Simulation summary

crystal & system & method & remark & result \\
\hline
a-Hf$_{0.3333}$O$_{0.6667}$ & $\mathrm{W_{Hf}}$ center & hybrid DFT (HSE06) & this method missed its lab check; a learned potential made the glass; only 3 of 6 sites gave a value & standard deviation over sites of the vertical level above valence band (charge 0 to -1) 0.32 eV \\
a-Ge$_{0.3333}$O$_{0.6667}$ & $\mathrm{Nb_{Ge}}$ center & hybrid DFT (HSE06) & this method missed its lab check; a learned potential made the glass & standard deviation over sites of the vertical level above valence band (charge 0 to +1) 0.27 eV; standard deviation over sites of the vertical level above valence band (charge -1 to 0) 1.39 eV \\
a-Si$_{0.3636}$N$_{0.1818}$O$_{0.4545}$ & $\mathrm{H_{O}}$ center & hybrid DFT (HSE06) & this method missed its lab check in oxides; a learned potential made the glass; HSE06 spreads holes too much in silica; only 3 of 6 sites gave a value & standard deviation over sites of the vertical level above valence band (charge +1 to 0) 0.47 eV \\
amorphous Al2O3 & Be on Al's site & hybrid DFT (HSE06) & this method missed its lab check; a learned potential made the glass; only 3 of 6 sites gave a value & standard deviation over sites of the vertical level above valence band (charge 0 to -1) 0.05 eV \\